| Formula | Case | Method | Remark | Result |
|---|---|---|---|---|
| chain-C6 adsorbed on Al-terminated γ-TiAl(110) | chain-C6: a chain of bare carbon atoms | r2SCAN+rVV10//rev-vdW-DF2 | the same calculation in rev-vdW-DF2 missed its lab check; the slab's lower magnetic state isn't used | E_f (vs. CH4(g), H2(g)) 8.92 eV |
| CH2CNHC/Co(0001) adsorption system | - | r2SCAN+rVV10//rev-vdW-DF2 | the same calculation in rev-vdW-DF2 missed its lab check | formation energy taking CH4(g), NH3(g) and H2(g) as reference states 5.01 eV |
| CHNH adsorbed on Rh(111) | - | rev-vdW-DF2 | this method missed its lab check | formation energy taking CH4(g), NH3(g) and H2(g) as reference states 0.96 eV |
| SiHI2 adsorbed on the Si-terminated NiSi2(111) surface | - | optB88-vdW//rev-vdW-DF2 | the same calculation in rev-vdW-DF2 missed its lab check | formation energy taking HI(g), SiH4(g) and H2(g) as reference states -2.58 eV |
| CH2CHC adsorbed on Al-terminated θ-CuAl2(001) | - | optB88-vdW//rev-vdW-DF2 | the same calculation in rev-vdW-DF2 missed its lab check | E_f (vs. CH4(g), H2(g)) 2.89 eV |
| single F-for-O substitution in a low-density model of amorphous InGaZnO4 at 5.53 g/cm³ | O site, original bond lengths Ga–O 1.90 Å, Zn–O 2.02 and 2.12 Å, In–O 2.11 Å, EF at the CBM, referenced to ½F2 and ½O2 | DD-PBE0 | a learned potential made the glass; not checked against measurements; one site in one model | E_form, charge state +1 -0.35 eV |
| W vacancy in amorphous W64B20N16 | site average | r2SCAN | not checked against measurements; a learned potential made the glass; sites were chosen for an easy hop of the host's atom | vacancy formation energy relative to bulk W 1.84 eV |
| CH3C(CH2)CC(CH2)CH3/Ru(10-11) adsorption system | - | rev-vdW-DF2 | this method missed its lab check | E_f (vs. CH4(g), H2(g)) 3.96 eV |
| atomic H adsorbed on Mo(110) precovered with 7.1 CO per nm² | 1.12 nm² cell | r2SCAN+rVV10//rev-vdW-DF2 | the same calculation in rev-vdW-DF2 missed its lab check on clean surfaces | E_form (ref. H2(g)) -0.65 eV; adsorption energy penalty vs. the clean surface (positive = weaker binding) 0.16 eV |
| F dopant at the O site of amorphous In-Ga-O with cation ratio In:Ga = 1:5 | O site, pre-defect bonds 1.83/1.85 Å to Ga and 2.13 Å to In, EF = EC, vs. ½F2 and ½O2 | DD-PBE0 | a learned potential made the glass; not checked against measurements; one site in one model | E_form, charge state +1 0.84 eV |
| Hf(CH3NCH2) adsorbed on Hf/N-terminated HfN(100) | - | rev-vdW-DF2 | this method missed its lab check; the program warned about an electronic state | reaction energy to form it from solid hafnium and gaseous CH4, NH3 and H2 2.20 eV |
| O interstitial in 4:1:1 (In:Ga:Zn) amorphous In-Ga-Zn oxide | at a site where it rests at charge 0 as a peroxide ion, with O bonded to In at 2.32 Å, In at 2.35 Å, Zn at 2.49 Å, and O bonded to In at 2.24 Å, In at 2.27 Å, In at 2.62 Å, Fermi level at the conduction band minimum, against ½O2 | r2SCAN | a learned potential made the glass; not checked against measurements, and a related check on crystals missed; a single hole may be bound too weakly; one site in one model; includes a lasting rearrangement of the glass | E_form, charge state -1 0.14 eV |
| N on O's site in amorphous In-Ga-Zn oxide (In:Ga:Zn = 3:1:1) | at an O site originally bonded to Zn at 2.00 Å, Zn at 2.06 Å, In at 2.12 Å, In at 2.21 Å, Fermi level at the conduction band minimum, against ½N2 and ½O2 | HISS | a learned potential made the glass; not checked against measurements, and a related check on crystals missed; one site in one model | E_form, charge state +1 5.91 eV; E_form, charge state -1 3.92 eV |
| Ti(CH3CH(CH3)O)2N adsorbed on N/Ti-terminated TiN(100) | - | optB88-vdW//rev-vdW-DF2 | the same calculation in rev-vdW-DF2 missed its lab check | formation energy referenced to solid Ti and gas-phase CH4, H2O, NH3 and H2 -0.48 eV |
| N on O's site in amorphous In-Ga-Zn oxide (In:Ga:Zn = 2:3:1) | at an O site originally bonded to Ga at 1.94 Å, Ga at 2.06 Å, In at 2.23 Å, In at 2.37 Å, Fermi level at the conduction band minimum, against ½N2 and ½O2 | r2SCAN | a learned potential made the glass; not checked against measurements, and a related check on crystals missed; one site in one model | E_form, charge state +1 4.93 eV; E_form, charge state -1 3.71 eV |
| SiCl2CH2CHCH2/CoSi(100) with mixed Co/Si termination | - | optB88-vdW//rev-vdW-DF2 | the same calculation in rev-vdW-DF2 missed its lab check | formation energy (gas-phase reference states: CH4, SiH4, HCl, H2) -1.18 eV |
| hafnium interstitial near the interface between monoclinic HfO2(001) and amorphous SiO2 | 1.1 Å into the amorphous SiO2 from interface 2, bonded to 5 O at charge +4, bonded to 6 O at charge -2, Fermi level at the VBM of monoclinic HfO2, against hcp Hf | r2SCAN | one site in one model; includes a wider rearrangement of the stack; the defect moves or rebonds away from this site; not converged with the cell's size; not checked against measurements | E_form(q = +4) -12.01 eV |
| O atom adsorbed on Ir(111) at a CH precoverage of 3.9 nm⁻² | 1.03 nm² surface supercell | optB88-vdW//rev-vdW-DF2 | the same calculation in rev-vdW-DF2 missed its lab check on clean surfaces | E_f (vs. H2O(g), H2(g)) 0.65 eV; adsorption energy penalty vs. the clean surface (positive = weaker binding) 0.25 eV |
| F dopant at the O site of amorphous Ga-Zn-O with cation ratio Ga:Zn = 5:1 | relative to half a molecule each of F2 and O2, electron chemical potential at the CBM, O site originally bonded to Ga at 1.83, 1.84 and 1.92 Å | HISS | a learned potential made the glass; not checked against measurements; one site in one model; the ion has left its site, so it's more like an interstitial near a neutral vacancy | E_form, charge state -1 0.24 eV |
| Cl on O's site in amorphous In-Ga oxide (In:Ga = 1:2) | mean over sites, Fermi level at the conduction band minimum, against ½Cl2 and ½O2 | r2SCAN | a learned potential made the glass; not checked against measurements | E_form, charge state +1 1.87 eV |
| substitutional fluorine impurity (F_O) in amorphous In-Ga-Zn-O of composition In:Ga:Zn = 1:3:2 | O site originally coordinated by Ga (1.84 Å), Zn (1.88 Å) and In (2.22 Å), EF at the CBM, referenced to ½F2 and ½O2 | HSE06 (relaxed in HSE06) | a learned potential made the glass; not checked against measurements; one site in one model | E_form, charge state +1 -0.43 eV |
| Ta(N(CH3)2)3 on Al-terminated Al3Ta(110) | - | RPBE//rev-vdW-DF2 | the same calculation in rev-vdW-DF2 missed its lab check | reaction energy to form it from solid tantalum and gaseous CH4, NH3 and H2 6.60 eV |
| RhAl(110) slab with Al/Rh termination carrying adsorbed Al(N(CH3)3) | - | optB88-vdW//rev-vdW-DF2 | the same calculation in rev-vdW-DF2 missed its lab check | reaction energy to form it from solid aluminum and gaseous CH4, NH3 and H2 0.46 eV |
| O vacancy near the interface of amorphous HfO2 on one-layer WSe2 | molecular O2 reference state, Fermi level at Ev of the WSe2 monolayer, site bonded to 3 Hf lying 4.2 Å into amorphous HfO2 from interface 2 | HISS | one site in one model; a nearby site is lower; a lower state of another sort isn't counted; a lower structure may be missing; not checked against measurements | E_form(q = +2) 2.87 eV |
| CH3CH adsorbed on Al/Ni-terminated NiAl(110) | - | r2SCAN+rVV10//rev-vdW-DF2 | the same calculation in rev-vdW-DF2 missed its lab check | E_f (vs. CH4(g), H2(g)) 2.23 eV |
| Al(C2H5)2 adsorbed on the Al-terminated RuAl(100) surface | - | optB88-vdW//rev-vdW-DF2 | the same calculation in rev-vdW-DF2 missed its lab check | formation energy relative to Al(s), CH4(g) and H2(g) 2.09 eV |
| adsorbed CH3C(CH2)(CH3)N on β-phase Mo2N(001) with a mixed Mo–N termination | - | optB88-vdW//rev-vdW-DF2 | the same calculation in rev-vdW-DF2 missed its lab check | formation energy taking CH4(g), NH3(g) and H2(g) as reference states 1.70 eV |
| interstitial O in amorphous In-Ga oxide (In:Ga = 3:1) | at a site where it rests at charge 0 as a peroxide ion, with O bonded to In at 2.12 Å, In at 2.24 Å, and O bonded to In at 2.20 Å, In at 2.28 Å, Fermi level at the conduction band minimum, against ½O2 | DD-PBE0 | a learned potential made the glass; not checked against measurements, and a related check on crystals missed; one site in one model | E_form, charge state 0 0.98 eV; E_form, charge state -2 -0.63 eV |
| CH3NCNCH2 adsorbed on Si-terminated CoSi2(111) | - | r2SCAN+rVV10//rev-vdW-DF2 | the same calculation in rev-vdW-DF2 missed its lab check | formation energy taking CH4(g), NH3(g) and H2(g) as reference states 4.49 eV |
| interstitial O in amorphous In-Ga-Zn oxide (In:Ga:Zn = 1:2:1) | at a site where it rests at charge 0 as a peroxide ion, with O bonded to Zn at 2.00 Å, Zn at 2.03 Å, Zn at 2.14 Å, and O bonded to Ga at 2.03 Å, Fermi level at the conduction band minimum, against ½O2 | DD-PBE0 | a learned potential made the glass; not checked against measurements, and a related check on crystals missed; a single hole may be bound too weakly; one site in one model | E_form, charge state -1 0.06 eV |
| H_i at the Si3N4/Al0.25Ga0.75N interface for both polarities of Al0.25Ga0.75N | 1.2 Å into the Al0.25Ga0.75N from interface 1, the metal face, (0001), of Al0.25Ga0.75N against Si3N4, bonded to 1 N at charge +1, bonded to 2 Al + 1 Ga at charge -1, Fermi level at the VBM of Al0.25Ga0.75N, against H2 molecules | HISS | one site in one model; its depth differs with its charge; not checked against measurements | E_form(q = -1) 5.56 eV |
| V_O near the a-HfO2/a-InGa3Zn2O8 interface | z = 5.8 Å into a-HfO2 (z = 0 at interface 1), bonding neighbors: 4 Hf, EF = 0 at the a-InGa3Zn2O8 VBM, O2 molecules as chemical potential reference | HSE06 | one site in one model; not converged with the cell's size; a lower structure may be missing; not checked against measurements | E_form(q = +2) -3.28 eV |